[r2SCAN meta-GGA] tetragonal AgCuSn [I4/mmm, No. 139]: volume per atom = 18.4 Å3/atom